{"formula": "Sc5Sb4Se", "sg": "R-3m", "xc": "r2SCAN+rVV10", "net magnetization [Bohr magnetons per atom]": 0.00}
{"formula": "monoclinic Zn₂K₂O₃", "sg": "P2₁/c", "xc": "r²SCAN", "net magnetization [Bohr magnetons per atom]": 0.00}
{"formula": "monoclinic BaBiO₅N", "sg": "Cm", "xc": "r2SCANh", "net magnetization [Bohr magnetons per atom]": 0.00}
{"formula": "triclinic AuSeO₃", "sg": "P-1", "xc": "r2SCAN+rVV10", "net magnetization [Bohr magnetons per atom]": 0.00}
{"formula": "monoclinic CuVP₂O₈", "sg": "P2₁/m", "xc": "r2SCAN+U", "net magnetization [Bohr magnetons per atom]": 0.00}
{"formula": "tetragonal GaInAg₂Se₄", "sg": "I-4", "xc": "r²SCAN", "net magnetization [Bohr magnetons per atom]": 0.00}
{"formula": "SrGaSn", "sg": "P63/mmc", "xc": "rev-vdW-DF2", "net magnetization [Bohr magnetons per atom]": 0.00}
{"formula": "tetragonal Bi₂O₂Te", "sg": "I4/mmm", "xc": "r2SCAN+rVV10", "net magnetization [Bohr magnetons per atom]": 0.00}
{"formula": "triclinic HgTeO₃", "sg": "P-1", "xc": "r²SCAN", "net magnetization [Bohr magnetons per atom]": 0.00}
{"formula": "hexagonal Ti₃AlN₂", "sg": "P6₃/mmc", "xc": "r²SCAN", "net magnetization [Bohr magnetons per atom]": 0.00}
{"formula": "orthorhombic GaAsS₃", "sg": "Cmc2₁", "xc": "HSE06+D3", "net magnetization [Bohr magnetons per atom]": 0.00}
{"formula": "orthorhombic RhZrGe", "sg": "Pnma", "xc": "r²SCAN", "net magnetization [Bohr magnetons per atom]": 0.00}
{"formula": "monoclinic Ga₂Sr₃As₄", "sg": "C2/c", "xc": "r²SCAN", "net magnetization [Bohr magnetons per atom]": 0.00}
{"formula": "NiGeO4", "sg": "I41md", "xc": "r2SCAN+U", "net magnetization [Bohr magnetons per atom]": 0.00}
{"formula": "monoclinic InZn₃Sr₂", "sg": "Cm", "xc": "r²SCAN", "net magnetization [Bohr magnetons per atom]": 0.00}
{"formula": "tetragonal InPd₂Sm₂", "sg": "P4/mbm", "xc": "r²SCAN", "remark": "4f moments left out", "net magnetization [Bohr magnetons per atom]": 0.00}
{"formula": "rhombohedral YSb₃Te₆", "sg": "R3m", "xc": "r2SCAN+rVV10", "net magnetization [Bohr magnetons per atom]": 0.00}
{"formula": "trigonal AlZnAsS", "sg": "P3m1", "xc": "r2SCANh", "net magnetization [Bohr magnetons per atom]": 0.00}
{"formula": "monoclinic InCu₂Te₃", "sg": "Cc", "xc": "r2SCAN+rVV10", "net magnetization [Bohr magnetons per atom]": 0.00}
{"formula": "monoclinic TiLi₁₁P₅", "sg": "Cm", "xc": "r²SCAN", "net magnetization [Bohr magnetons per atom]": 0.00}
{"formula": "cubic Os₂RbO₆", "sg": "Fd-3m", "xc": "PBEsol", "net magnetization [Bohr magnetons per atom]": 0.00}
{"formula": "trigonal Ag₂SrSe₂", "sg": "P-3m1", "xc": "r²SCAN", "net magnetization [Bohr magnetons per atom]": 0.00}
{"formula": "CrB-type GaSc", "xc": "r²SCAN", "remark": "the magnetic order is undecided", "net magnetization [Bohr magnetons per atom]": 0.09}
{"formula": "InAlAs2", "sg": "R3m", "xc": "r²SCAN", "net magnetization [Bohr magnetons per atom]": 0.00}
{"formula": "trigonal U₃P₂S", "sg": "P-3m1", "xc": "r²SCAN", "net magnetization [Bohr magnetons per atom]": 1.35}
{"formula": "monoclinic Y₂O₄", "sg": "C2/m", "xc": "r2SCAN+rVV10", "net magnetization [Bohr magnetons per atom]": 0.00}
{"formula": "cubic Re₂TaHf", "sg": "Fm-3m", "xc": "r²SCAN", "net magnetization [Bohr magnetons per atom]": 0.00}
{"formula": "hexagonal Al₅Ba₃", "sg": "P6₃/mmc", "xc": "r²SCAN", "net magnetization [Bohr magnetons per atom]": 0.00}
{"formula": "tetragonal La₄Sb₂Te", "sg": "I4/mmm", "xc": "r2SCAN+rVV10", "net magnetization [Bohr magnetons per atom]": 0.00}
{"formula": "Ba11Cd8Bi14", "sg": "C2/m", "xc": "PBEsol", "net magnetization [Bohr magnetons per atom]": 0.00}
{"formula": "orthorhombic Pd₃Hf₂P₃", "sg": "Pnma", "xc": "r²SCAN", "net magnetization [Bohr magnetons per atom]": 0.00}
{"formula": "tetragonal InCo", "sg": "P4/nmm", "xc": "PBEsol", "remark": "the magnetic order is undecided", "net magnetization [Bohr magnetons per atom]": 0.74}